Simulation summary

HfSnS4 (P3m1), -1.5% (0001) biaxial strain
functional: r2SCAN+D3(BJ)
strain normal to the (0001) plane: 0.818 %